Calculated properties

According to r2SCAN+rVV10, a freestanding Hf0.5Zr0.5O2 membrane with (011) faces and 8 cation layers, derived from the monoclinic P21/c polymorph (hafnium planes alternating with zirconium planes, each surface having 1 oxygen atom(s) per 38 Å² cell replaced with 2 chlorine atoms apiece) (remark: not checked against measurements) has a ⟨d_bond⟩ in cation layer 7 from the higher-E_vac face of 2.127 Å and a ⟨d_bond⟩ in cation layer 8 from the higher-E_vac face of 2.174 Å.